Calculations on MgLaAg$_2$ [R$\bar{3}$m] with mBEEF yield an average DOS within approximately ±0.2 eV of the Fermi level of 0.764 states/eV per atom and an average Fermi velocity of 4.755 10⁵ m/s.

With GGA-PBEsol, we obtain for Mo2TiS5Se [Cm] (on the lattice of Hf2TiS5Se) an average DOS within approximately ±0.2 eV of the Fermi level of 0.448 states/eV per atom.

With GGA-PBEsol, we obtain for BaPt$_2$Ga$_2$ [I4/mmm] (on the lattice of BaAu2Ga2) an average DOS within approximately ±0.2 eV of the Fermi level of 0.566 states/eV per atom, a direction-averaged Drude plasma frequency of 5.110 eV, an in-plane Drude plasma frequency of 5.782 eV, a c-axis Drude plasma frequency of 3.385 eV, a directionally averaged resistivity–mean free path product of 12.67 10⁻¹⁶ Ω m² and an in-plane ρλ product of 9.967 10⁻¹⁶ Ω m².

With WC, we obtain for BaNiSe3 [P63/mmc] an average DOS within approximately ±0.2 eV of the Fermi level of 0.757 states/eV per atom.

With HSE, we obtain for Ca$_2$Au$_2$AsBi [P3m1] an average DOS within approximately ±0.2 eV of the Fermi level of 0.058 states/eV per atom, a Hill shear modulus of 24.31 GPa, a VRH Young's modulus of 62.20 GPa, an elastic constant C$_{11}$ of 121.8 GPa, an elastic constant C$_{12}$ of 71.85 GPa and an elastic constant C$_{13}$ of 26.64 GPa.

With DFT-LDA, we obtain for Ag$_5$SnSb [P4/mmm] an average DOS within approximately ±0.2 eV of the Fermi level of 0.282 states/eV per atom.

With DFT-LDA, we obtain for Pd$_5$SiP [P4/mmm] an average DOS within approximately ±0.2 eV of the Fermi level of 0.431 states/eV per atom.

With r²SCAN-L, we obtain for Y$_2$NiAg [Amm2] (+6.75% shear strain between [001] and [100]) an average DOS within approximately ±0.2 eV of the Fermi level of 0.690 states/eV per atom, an average Fermi velocity of 3.807 10⁵ m/s, an energy difference ΔE with respect to the unstrained lattice of 8.183 meV per atom and a shear stress τ of 1.756 GPa.

With HSE, we obtain for Ag$_2$AuSn$_2$ [P3m1] an average DOS within approximately ±0.2 eV of the Fermi level of 0.334 states/eV per atom.

Calculations on ScCu4Al [F-43m] with vdW-DF-C09 yield an average DOS within approximately ±0.2 eV of the Fermi level of 0.172 states/eV per atom.

With r²SCAN, we obtain for Ti$_2$NbMg [P4/mmm] (on the lattice of Ti2NbIn) an average DOS within approximately ±0.2 eV of the Fermi level of 1.240 states/eV per atom, an average Fermi velocity of 2.674 10⁵ m/s, a direction-averaged Drude plasma frequency of 4.098 eV, an in-plane Drude plasma frequency of 4.253 eV, a c-axis Drude plasma frequency of 3.768 eV and a directionally averaged resistivity–mean free path product of 9.661 10⁻¹⁶ Ω m².

Calculations on ordered Ba$_{0.5}$Ca$_{0.5}$ZnGe [P$\bar{3}$m1] with HSE yield an average DOS within approximately ±0.2 eV of the Fermi level of 0.114 states/eV per atom, a Hill shear modulus of 38.36 GPa, a VRH Young's modulus of 90.72 GPa, an elastic constant C$_{11}$ of 124.9 GPa, an elastic constant C$_{12}$ of 21.73 GPa and an elastic constant C$_{13}$ of 25.37 GPa.

With LAK, we obtain for PdGa [Pm$\bar{3}$m] an average DOS within approximately ±0.2 eV of the Fermi level of 0.335 states/eV per atom and an average Fermi velocity of 9.094 10⁵ m/s.

Calculations on Pb$_7$Sn$_3$ [C2/m] with MS-B86bl yield an average DOS within approximately ±0.2 eV of the Fermi level of 0.486 states/eV per atom.

With WC, we obtain for MgPd$_2$Sb [Fm$\bar{3}$m] an average DOS within approximately ±0.2 eV of the Fermi level of 0.318 states/eV per atom and an average Fermi velocity of 8.024 10⁵ m/s.

With HSE03, we obtain for BaCu$_2$As$_2$ [P4/nmm] (+1.2% shear strain between [001] and [100]) an average DOS within approximately ±0.2 eV of the Fermi level of 0.332 states/eV per atom, an energy difference ΔE with respect to the unstrained lattice of 0.515 meV per atom and a shear stress τ of 0.690 GPa.

Calculations on TiCu$_2$Ga [F$\bar{4}$3m] with WC yield an average DOS within approximately ±0.2 eV of the Fermi level of 0.514 states/eV per atom and an average Fermi velocity of 3.795 10⁵ m/s.

Calculations on B19 MoIr with HSEsol yield an average DOS within approximately ±0.2 eV of the Fermi level of 0.517 states/eV per atom and an average Fermi velocity of 6.786 10⁵ m/s.

With optB88-vdW, we obtain for stannite Cu2MnSnSe4 [I-42m] (-1% biaxial strain in the (001) plane) an average DOS within approximately ±0.2 eV of the Fermi level of 0.142 states/eV per atom, a spin polarization near the Fermi level of 16.74 % and a maximum local spin moment of 4.100 μB.

With HSE, we obtain for TiCr$_5$ [C2/m] (-2.4% biaxial strain in the (010) plane) an average DOS within approximately ±0.2 eV of the Fermi level of 0.463 states/eV per atom, an energy difference ΔE with respect to the unstrained lattice of 14.77 meV per atom and an average in-plane normal stress (+ tensile, − compressive) of -8.461 GPa.

Calculations on PdPtGe [P4/nmm] with LDA (VWN) yield an average DOS within approximately ±0.2 eV of the Fermi level of 0.161 states/eV per atom.

Calculations on BaSb2O6 [P4/mmm] (-1% biaxial strain in the (001) plane) with GGA-PBEsol yield an average DOS within approximately ±0.2 eV of the Fermi level of 0.237 states/eV per atom, an energy difference ΔE with respect to the unstrained lattice of 2.813 meV per atom and an average in-plane normal stress (+ tensile, − compressive) of -3.321 GPa.

With GGA-PBEsol, we obtain for ZrV2CuN [P4/mmm] (on the lattice of ZrTi2CuN) an average DOS within approximately ±0.2 eV of the Fermi level of 0.819 states/eV per atom.

Calculations on NbTaSi2C4 [P3m1] (-1.6% uniaxial strain along [11-20]) with GGA-PBEsol yield an average DOS within approximately ±0.2 eV of the Fermi level of 0.386 states/eV per atom, an energy difference ΔE with respect to the unstrained lattice of 3.247 meV per atom and a uniaxial stress σ (positive in tension) of -5.313 GPa.

Calculations on orthorhombic Ag$_3$Sn (-1% biaxial strain in the (001) plane) with LAK yield an average DOS within approximately ±0.2 eV of the Fermi level of 0.256 states/eV per atom.

With GGA-PBEsol, we obtain for YCu$_2$Ga$_2$ [I4/mmm] (on the lattice of YZn2Ga2) an average DOS within approximately ±0.2 eV of the Fermi level of 0.474 states/eV per atom, a direction-averaged Drude plasma frequency of 6.256 eV, an in-plane Drude plasma frequency of 6.621 eV, a c-axis Drude plasma frequency of 5.454 eV, a directionally averaged resistivity–mean free path product of 9.719 10⁻¹⁶ Ω m² and an in-plane ρλ product of 8.722 10⁻¹⁶ Ω m².

With HSE, we obtain for HfPd$_2$Ag [I4/mmm] (on the lattice of HfPd2Cu) an average DOS within approximately ±0.2 eV of the Fermi level of 0.278 states/eV per atom and an average Fermi velocity of 7.074 10⁵ m/s.

With rVV10, we obtain for Bi2Te3-type In$_2$Te$_3$ (+2.4% uniaxial strain along [0001]) an average DOS within approximately ±0.2 eV of the Fermi level of 0.346 states/eV per atom, an energy difference ΔE with respect to the unstrained lattice of 1.843 meV per atom and a uniaxial stress σ (positive in tension) of 0.732 GPa.

Calculations on ZnPt$_2$In [Pmm2] with GGA-PBEsol yield an average DOS within approximately ±0.2 eV of the Fermi level of 0.268 states/eV per atom and an average Fermi velocity of 10.69 10⁵ m/s.

With vdW-DF3-opt2, we obtain for ordered Sn$_{0.25}$Si$_{0.75}$ [P$\bar{3}$m1] (on the lattice of GeSi3) an average DOS within approximately ±0.2 eV of the Fermi level of 0.126 states/eV per atom.

Calculations on γ-TiAl [P4/mmm] (-3% uniaxial strain along [001], other dimensions held) with HISS yield an average DOS within approximately ±0.2 eV of the Fermi level of 0.504 states/eV per atom, an average Fermi velocity of 5.973 10⁵ m/s, an energy difference ΔE with respect to the unstrained lattice of 9.493 meV per atom and a uniaxial stress σ (positive in tension) of -5.921 GPa.

Calculations on MoSi2-type Cr$_2$Al (+1% uniaxial strain along [100]) with HSE yield an average DOS within approximately ±0.2 eV of the Fermi level of 0.461 states/eV per atom, an average Fermi velocity of 4.944 10⁵ m/s, an energy difference ΔE with respect to the unstrained lattice of 1.475 meV per atom and a uniaxial stress σ (positive in tension) of 3.587 GPa.